According to DFT-r2SCAN, the (11-20) surface of NaTaN2 (R-3m) (6.2 Å film) has an average nearest-neighbor distance of 2.074 Å, a slab thickness between the outermost nuclei of 5.027 Å and a minimum nearest-neighbour distance of 1.915 Å. According to DFT-PBE, the (110) face of cubic AlSb (4.4 Å thin film) has an average nearest-neighbor distance of 2.636 Å, a slab thickness between the outermost nuclei of 2.759 Å and a minimum nearest-neighbour distance of 2.636 Å. At the DFT-PBEsol level, the (010) face of monoclinic Ge2SiN4 (P21/m) (7.6 Å thin film) shows an average nearest-neighbor distance of 1.752 Å, a slab thickness between the outermost nuclei of 6.707 Å and a minimum nearest-neighbour distance of 1.629 Å. According to DFT-PBEsol, the (010) surface of W2GeSi3 (Amm2) (9.1 Å film) has an average nearest-neighbor distance of 2.529 Å, a slab thickness between the outermost nuclei of 7.367 Å and a minimum nearest-neighbour distance of 2.491 Å. At the PBE+D3(BJ) level, a two-dimensional (2D) nanosheet of monoclinic BiSbTe3 (P2/m) (layer count 1) shows an average nearest-neighbor distance of 3.031 Å, an out-of-plane distance between the outermost atoms of 7.528 Å, an a of 4.280 Å and a unit-cell parameter b of 7.442 Å. According to DFT-r2SCAN, the (110) surface of CuInTe2 (I-42d) (4.5 Å film) has an average nearest-neighbor distance of 2.585 Å, a slab thickness between the outermost nuclei of 2.767 Å and a minimum nearest-neighbour distance of 2.512 Å. According to DFT-PBE, the (11-20) surface of Pb4SnS2Se3 (R-3m) (4.3 Å film) has an average nearest-neighbor distance of 2.752 Å, a slab thickness between the outermost nuclei of 2.045 Å and a minimum nearest-neighbour distance of 2.731 Å. According to DFT-PBE, the (110) face of orthorhombic CaSeO3 (Pnma) (5.2 Å thin film) has an average nearest-neighbor distance of 1.824 Å, a slab thickness between the outermost nuclei of 4.615 Å and a minimum nearest-neighbour distance of 1.696 Å.